## tetragonal Cu3AsS4, Au incorporated on the As sublattice, 1 in every 4 substituted
TM results
density of states within about 0.4 eV of the Fermi level: 0.397 states/eV per atom

## Mg4La2IrRh [No. 38]
HSE06 results
density of states within about 0.4 eV of the Fermi level: 0.516 states/eV per atom

## Ba2Ag3GaAl4 [P-4m2], Cu substituting for Ag (5-fold site), 16.7% Cu
HISS results
remark: doubtful: the cells may differ in a second way, such as a distortion that only some of them made, so their differences needn't come from the stated change
density of states within about 0.4 eV of the Fermi level: 0.432 states/eV per atom

## Ba6Mg2In [No. 69], neutral vacancy on the Ba sublattice (next to 9 Ba, 1 In and 3 Mg), 27-atom supercell
LDA results
density of states within about 0.4 eV of the Fermi level: 0.957 states/eV per atom

## CaRhGe2 [No. 12], neutral vacancy on the Rh sublattice, 32-atom supercell
PBEsol results
density of states within about 0.4 eV of the Fermi level: 0.477 states/eV per atom

## Pd3AuP8 [No. 148], S incorporated on the P sublattice (next to 1 P and 3 Pd), 12.5% S doping
PBEsol results
density of states within about 0.4 eV of the Fermi level: 0.411 states/eV per atom

## Au6AgIn2Sb [Cm], neutral In vacancy (10-fold site), 30-atom cell
AM05 results
density of states within about 0.4 eV of the Fermi level: 0.316 states/eV per atom

## B2 NiAl, Hf incorporated on the Al sublattice, 12.5% Hf doping
AM05 results
density of states within about 0.4 eV of the Fermi level: 0.492 states/eV per atom

## Co4ZnGa3 [No. 123], neutral vacancy on the Zn sublattice, 32-atom supercell
PBEsol results
remark: doubtful: the average over energy may be far from the value at the Fermi level itself, and can even change the other way
density of states within about 0.4 eV of the Fermi level: 0.773 states/eV per atom

## FeCo2PtNi4 [No. 123], Pd incorporated on the Pt sublattice, 1 in every 4 substituted
PBEsol results
density of states within about 0.4 eV of the Fermi level: 1.155 states/eV per atom
spin polarisation near the Fermi level: -60.37 %
net spin moment of the cell: 36.94 μB
largest spin moment on one atom: 2.789 μB

## La6SnBi [P4/mmm]
r²SCAN results
density of states within about 0.4 eV of the Fermi level: 1.187 states/eV per atom

## NbMoSe3Te [No. 164], Bi incorporated on the Se sublattice (site 3 of 3), 1 in every 18 substituted
rVV10 results
density of states within about 0.4 eV of the Fermi level: 0.622 states/eV per atom

## LaRh2Si2N [No. 139], F incorporated on the N sublattice, 1 in every 5 substituted
PBEsol results
density of states within about 0.4 eV of the Fermi level: 0.363 states/eV per atom

## ZrPd5As [No. 123], neutral antisite As on the Pd sublattice (11-fold site), 28-atom supercell
r²SCAN results
density of states within about 0.4 eV of the Fermi level: 0.429 states/eV per atom

## MoRh7 [No. 225], neutral C at an interstitial site, 32-atom supercell
r2SCAN+D3(BJ)-ATM results
density of states within about 0.4 eV of the Fermi level: 1.087 states/eV per atom

## LaPdGa [No. 157], Al incorporated on the Ga sublattice, 1 in every 9 substituted
r²SCAN results
density of states within about 0.4 eV of the Fermi level: 0.586 states/eV per atom

## LaRhSb2 [No. 12], Ni incorporated on the Rh sublattice, 1 in every 8 substituted
r²SCAN results
density of states within about 0.4 eV of the Fermi level: 0.607 states/eV per atom

## CoIr2Cu3Al3 [No. 42]
MS1 results
density of states within about 0.4 eV of the Fermi level: 0.405 states/eV per atom

## Sr2PtZn [No. 38], Hg incorporated on the Zn sublattice, 1 in every 6 substituted
BLYP results
density of states within about 0.4 eV of the Fermi level: 0.531 states/eV per atom

## Hf3Ag2 [No. 139]
PBEsol results
density of states within about 0.4 eV of the Fermi level: 0.845 states/eV per atom

## URuAl [No. 189], neutral vacancy on the Ru sublattice (next to 6 Al and 3 U), 27-atom supercell
TASK results
density of states within about 0.4 eV of the Fermi level: 1.244 states/eV per atom
spin polarisation near the Fermi level: 51.69 %
net spin moment of the cell: 19.38 μB
largest spin moment on one atom: 2.238 μB

## TaPt2 [No. 71]
PBEsol results
density of states within about 0.4 eV of the Fermi level: 0.510 states/eV per atom

## Sn3GeSi10 [No. 8], neutral H at an interstitial site, 42-atom supercell
LDA results
density of states within about 0.4 eV of the Fermi level: 0.088 states/eV per atom

## Ba3Pt4Sn4 [I-42m], Sr substituting for Ba, 1 in 9
PBEsol results
density of states within about 0.4 eV of the Fermi level: 0.609 states/eV per atom